Al/Ta co-substituted ZrO2 (monoclinic, P21/c) with cation fractions of 6.25% and 6.25%, respectively (coherent with the (001) plane of the polar phase at -2% biaxial strain, in its own most stable orientation, one SQS supercell (Zr28Al2Ta2O64)) was studied in r2SCAN+rVV10, where its average Bader charge of Al equals 2.60 e, its average Bader charge of Zr equals 2.68 e, its average Bader charge of Ta equals 3.04 e and its average Bader charge of O equals -1.35 e. Hf0.5Zr0.5O2 (polar orthorhombic Pca2₁) doped with Al on 6.25% of the cation sublattice and charge-balanced by vacancies on 1.56% of O sites ((111)-oriented film at 0% biaxial strain, single Hf15Zr15Al2O63 special quasirandom structure) was studied in r2SCAN+rVV10, where its average Bader charge of Al equals 2.59 e, its average Bader charge of Hf equals 2.73 e, its average Bader charge of Zr equals 2.69 e and its average Bader charge of O equals -1.37 e. Within r2SCAN+rVV10, wurtzite Al0.75Sc0.25N doped with 2.08% In on the cation sites (σ = 0, single SQS configuration, Al35Sc12InN48) is found to have an average Bader charge of Al of 2.49 e, an average Bader charge of Sc of 1.88 e, an average Bader charge of In of 1.52 e and an average Bader charge of N of -2.32 e. Within r2SCAN+rVV10, wurtzite AlN co-doped with Zn (4.17% of cation sites) and Ti (4.17% of cation sites) (σ = 0, single SQS configuration, Al44Zn2Ti2N48) is found to have an average Bader charge of Al of 2.50 e, an average Bader charge of Zn of 1.09 e, an average Bader charge of Ti of 2.05 e and an average Bader charge of N of -2.42 e. monoclinic (P21/c) HfO2 with Al on 6.25% of the cation sites and compensating vacancies on 1.56% of the O sites, with the dopants filling adjacent cation planes in turn, normal to the polar phase's b axis (stress-free, Hf30Al2O63 cell) was studied in r2SCAN+rVV10, where its average Bader charge of Al equals 2.59 e, its average Bader charge of Hf equals 2.72 e and its average Bader charge of O equals -1.38 e. zincblende Al0.75Sc0.25N containing substitutional Zn (8.33 at.%, cation basis) and O (8.33 at.%, anion basis) (σ = 0, single SQS configuration, Al32Sc12Zn4N44O4) was studied in r2SCAN+rVV10, where its average Bader charge of Al equals 2.49 e, its average Bader charge of Sc equals 1.88 e, its average Bader charge of Zn equals 1.08 e, its average Bader charge of N equals -2.28 e and its average Bader charge of O equals -1.50 e. Within r2SCAN+rVV10, Al0.75Sc0.25N:B (12.5 cat%), layered hexagonal structure with the layers fixed flat (σ = 0, single SQS configuration, Al30Sc12B6N48) is found to have an average Bader charge of Al of 2.51 e, an average Bader charge of B of 2.23 e, an average Bader charge of Sc of 1.89 e and an average Bader charge of N of -2.32 e. Within r2SCAN+rVV10, wurtzite Al0.75Sc0.25N with Ca on 4.17% of the cation sites and O on 4.17% of the anion sites (stress-free, one quasi-random Al34Sc12Ca2N46O2 cell) is found to have an average Bader charge of Al of 2.50 e, an average Bader charge of Sc of 1.89 e, an average Bader charge of Ca of 1.44 e, an average Bader charge of N of -2.33 e and an average Bader charge of O of -1.70 e. Within r2SCAN+rVV10, wurtzite AlN with Mg on 37.5% of the cation sites and Mo on 12.5% of the cation sites (stress-free, one quasi-random Al24Mg18Mo6N48 cell) (remark: an electronic state is unsure) is found to have an average Bader charge of Al of 2.49 e, an average Bader charge of Mg of 1.69 e, an average Bader charge of Mo of 2.23 e and an average Bader charge of N of -2.16 e. Within r2SCAN+rVV10, wurtzite AlN co-doped with Zn (8.33% of cation sites) and Zr (8.33% of cation sites) (σ = 0, single SQS configuration, Al40Zn4Zr4N48) is found to have an average Bader charge of Al of 2.50 e, an average Bader charge of Zn of 1.09 e, an average Bader charge of Zr of 2.29 e and an average Bader charge of N of -2.36 e. cubic rocksalt (B1) Al0.67Sc0.33N with 8.33% indium substitution on the cation sublattice (σ = 0, single SQS configuration, Al28Sc16In4N48) was studied in r2SCAN+rVV10, where its average Bader charge of Al equals 2.52 e, its average Bader charge of Sc equals 1.90 e, its average Bader charge of In equals 1.67 e and its average Bader charge of N equals -2.24 e. Within r2SCAN+rVV10, wurtzite Al0.67Sc0.33N doped with 16.7% Ga on the cation sites ((0001)-oriented film at +2% biaxial strain, single Al24Sc16Ga8N48 special quasirandom structure) is found to have an average Bader charge of Al of 2.49 e, an average Bader charge of Sc of 1.89 e, an average Bader charge of Ga of 1.63 e and an average Bader charge of N of -2.15 e. wurtzite AlN co-doped with Zn (4.17% of cation sites) and Zr (4.17% of cation sites) (σ = 0, single SQS configuration, Al44Zn2Zr2N48) was studied in r2SCAN+rVV10, where its average Bader charge of Al equals 2.50 e, its average Bader charge of Zn equals 1.09 e, its average Bader charge of Zr equals 2.31 e and its average Bader charge of N equals -2.43 e. Within r2SCAN+rVV10, the planar-constrained layered hexagonal phase of AlN with 8.33% of the cations replaced by Zn and 8.33% of the anions by O (σ = 0, single SQS configuration, Al44Zn4N44O4) is found to have an average Bader charge of Al of 2.53 e, an average Bader charge of Zn of 1.19 e, an average Bader charge of N of -2.48 e and an average Bader charge of O of -1.72 e. Within r2SCAN+rVV10, wurtzite Al0.75Sc0.25N doped with 8.33% B on the cation sites ((0001)-oriented film at +2% biaxial strain, single Al32Sc12B4N48 special quasirandom structure) is found to have an average Bader charge of Al of 2.49 e, an average Bader charge of B of 2.25 e, an average Bader charge of Sc of 1.89 e and an average Bader charge of N of -2.32 e. wurtzite AlN co-doped with Be (16.7% of cation sites) and Zr (16.7% of cation sites) (σ = 0, single SQS configuration, Al32Be8Zr8N48) was studied in r2SCAN+rVV10, where its average Bader charge of Al equals 2.49 e, its average Bader charge of Be equals 1.73 e, its average Bader charge of Zr equals 2.29 e and its average Bader charge of N equals -2.33 e. wurtzite AlN co-doped with Ca (25% of cation sites) and Ge (25% of cation sites) (σ = 0, single SQS configuration, Al24Ca12Ge12N48) was studied in r2SCAN+rVV10, where its average Bader charge of Al equals 2.49 e, its average Bader charge of Ca equals 1.44 e, its average Bader charge of Ge equals 2.00 e and its average Bader charge of N equals -2.11 e. wurtzite Al0.67Sc0.33N with B on 12.5% of the cation sites (stress-free, one quasi-random Al26Sc16B6N48 cell) was studied in r2SCAN+rVV10, where its average Bader charge of Al equals 2.49 e, its average Bader charge of Sc equals 1.89 e, its average Bader charge of B equals 2.25 e and its average Bader charge of N equals -2.26 e. Within r2SCAN+rVV10, wurtzite Al0.67Sc0.33N with B on 16.7% of the cation sites ((0001) film at +2% biaxial strain, one quasi-random Al24Sc16B8N48 cell) is found to have an average Bader charge of Al of 2.49 e, an average Bader charge of Sc of 1.90 e, an average Bader charge of B of 2.25 e and an average Bader charge of N of -2.26 e. rock salt Al0.67Sc0.33N with Be on 2.08% of the cation sites and O on 2.08% of the anion sites (stress-free, one quasi-random Al31Sc16BeN47O cell) was studied in r2SCAN+rVV10, where its average Bader charge of Al equals 2.52 e, its average Bader charge of Sc equals 1.90 e, its average Bader charge of Be equals 1.73 e, its average Bader charge of N equals -2.31 e and its average Bader charge of O equals -1.62 e. ZrO2, tetragonal, S.G. P42/nmc, cation sites 12.5% Al and 6.25% Mo (σ = 0, single SQS configuration, Zr26Al4Mo2O64) was studied in r2SCAN+rVV10 (remark: the tetragonal cell is distorted, and is tetragonal only on average), where its average Bader charge of Al equals 2.59 e, its average Bader charge of Zr equals 2.69 e, its average Bader charge of Mo equals 2.85 e and its average Bader charge of O equals -1.34 e. Within r2SCAN+rVV10, AlN:Sc (8.33 cat%), layered hexagonal structure with the layers fixed flat (ε_xx = ε_yy = +2% referred to the wurtzite phase's (0001) plane, one SQS realization, Al44Sc4N48) is found to have an average Bader charge of Al of 2.53 e, an average Bader charge of Sc of 1.86 e and an average Bader charge of N of -2.47 e. Within r2SCAN+rVV10, wurtzite-type AlN containing 4.17 at.% substitutional arsenic on an anion basis (Al48N46As2 cell at its equilibrium lattice parameters) is found to have an average Bader charge of Al of 2.49 e, an average Bader charge of N of -2.50 e and an average Bader charge of As of -2.32 e. Within r2SCAN+rVV10, rock salt-type AlN:Mg,Zr (25% Mg, 25% Zr, relative to all cations) (σ = 0, single SQS configuration, Al24Mg12Zr12N48) is found to have an average Bader charge of Al of 2.52 e, an average Bader charge of Zr of 2.35 e, an average Bader charge of Mg of 1.71 e and an average Bader charge of N of -2.27 e.